First-principles data

We ran RPBE//rev-vdW-DF2 on the reaction Ru(Me-amd)2(CO)2* → Ru(Me-amd)2(CO)* + CO* on Ru(0001) precovered with 10.1 H per nm² (1.59 nm² cell, Me-amd: N,N'-dimethylacetamidinate) (remark: the search may have missed a lower arrangement of the layer; any barrier to entering the layer is left out) and found that its energy of the transition state relative to the gas-phase reactant is 0.74 eV.

We ran RPBE//rev-vdW-DF2 on the decomposition of surface-bound C2H4 to surface-bound CH2CH and H on Mo(110) with 8.0 coadsorbed O atoms per nm² (1.12 nm² cell) (remark: the layer rearranges into a higher form than its reference, and a lower one may exist; any barrier to entering the layer is left out) and found that its energy of the transition state relative to the gas-phase reactant is 0.47 eV.

We ran rev-vdW-DF2 on the reaction Cu(hfac)(vtms)* → Cu(hfac)* + vtms* on Al-terminated θ-CuAl2(001) precovered with 5.5 CH3 per nm² (1.83 nm² cell, hfac: hexafluoroacetylacetonate, vtms: vinyltrimethylsilane, SiC5H12) (remark: this method missed its lab check on clean surfaces' barriers; the saddle has no imaginary mode on a rigid slab; the surface itself rearranges; the layer rearranges into a higher form than its reference, and a lower one may exist; further bonds break past the saddle) and found that its energy of the transition state relative to the gas-phase reactant is -0.99 eV.

When the dissociation of adsorbed POF3 into adsorbed PF3 and O on Ir(111) is calculated with RPBE//rev-vdW-DF2, the energy of the transition state relative to the gas-phase reactant is 0.59 eV.

When dissociation of adsorbed O2 into 2 adsorbed O atoms on Rh(211) at an O precoverage of 16.9 nm⁻² (1.07 nm² cell) is calculated with RPBE//rev-vdW-DF2 (remark: the layer has a lower arrangement that the search missed; the surface itself rearranges; may include a further rebuilding of the surface; the layer is metastable; any barrier to entering the layer is left out), the energy of the transition state relative to the gas-phase reactant is 0.35 eV.

When the reaction Si3H8* → SiH3SiH2* + SiH3* on Mo/Si-terminated tetragonal MoSi2(110) is calculated with r2SCAN+rVV10//rev-vdW-DF2 (remark: the same calculation in rev-vdW-DF2 missed its lab check; it probably has a faster way to split), the energy of the transition state relative to the gas-phase reactant is -3.27 eV.

When the reaction Ti(N(CH3)2)4* → Ti(CH3NCH2)(N(CH3)2)3* + H* on Si-terminated C54-TiSi2(111) precovered with 8.8 Si per nm² (1.82 nm² cell) is calculated with RPBE//rev-vdW-DF2 (remark: the barrier may be far too high, as the path may not begin at the reactant's lowest pose; the search may have missed a lower arrangement of the layer), the energy of the transition state relative to the gas-phase reactant is 1.21 eV.